First-principles data

- orthorhombic Pd3P [#62]: r2SCAN meta-GGA unscreened plasma energy of free electrons 3.83 eV, least unscreened plasma energy over polarisations 3.66 eV, lowest plasmon 17.94 eV, plasmonic quality −ε1/ε2 at 633 nm 0.22, sunlight absorbed by an opaque piece 42 %, daylight through a 10 nm film 29 %
- orthorhombic Ba2SrIn3 [#65]: r2SCAN meta-GGA unscreened plasma energy of free electrons 3.94 eV, least unscreened plasma energy over polarisations 3.07 eV, lowest plasmon 9.38 eV, plasmonic quality −ε1/ε2 at 633 nm 0.38, sunlight absorbed by an opaque piece 37 %, daylight through a 10 nm film 31 %